First-principles data

Al(CH₃)₂* + RuF₅* -> Al(CH₃)₂F* + RuF₄* on Al/Ru-terminated RuAl (110)
functional: harmonic transition-state theory on r2SCAN+rVV10//rev-vdW-DF2
remark: the same calculation in rev-vdW-DF2 missed its lab check on barriers; the energy of spin polarization is rev-vdW-DF2's; the slab's lower magnetic state isn't used
300 °C reverse rate constant per site at unit coverages, log10(k/s⁻¹): -1.7

the reaction SiBr3N(CH3)2* → SiBr2N(CH3)2* + Br* on Mo/Si-terminated tetragonal MoSi2(110)
functional: harmonic transition-state theory on r2SCAN+rVV10//rev-vdW-DF2
remark: the same calculation in rev-vdW-DF2 missed its lab check on barriers; further bonds break past the saddle
300 °C reverse rate constant per site at unit coverages, log10(k/s⁻¹): 5.1
log10 of the reactive uptake coefficient per gas-surface collision at T = 300 °C: 0.0

reaction Mo(PhMe)2* → Mo(cyclo[C(CH2)CHCHCHCHCH])(PhMe)* + H* on Mo(110)
functional: harmonic transition-state theory on rev-vdW-DF2
remark: this method missed its lab check on barriers; an adsorbate's ring lies on the surface, and has nearly left its metal
300 °C reverse rate constant per site at unit coverages, log10(k/s⁻¹): -21.1

reaction Ru(PhEt)(chd)* → Ru(cyclo[C(CHCH3)CHCHCHCHCH])(chd)* + H* on Ru(0001), PhEt: ethylbenzene, chd: 1,3-cyclohexadiene
functional: harmonic transition-state theory on rev-vdW-DF2
remark: this method missed its lab check on barriers; an adsorbate's ring lies on the surface, and has nearly left its metal
300 °C reverse rate constant per site at unit coverages, log10(k/s⁻¹): -12.4